{"compound": "tetragonal WRu₂Ga", "space_group": "P4/mmm", "method": "r²SCAN", "cell parameter a [Å]": 2.985, "unit-cell parameter c [Å]": 6.311, "calculated density [g/cm3]": 13.46, "average nearest-neighbor distance [Å]": 2.615, "shortest interatomic distance d_min [Å]": 2.594}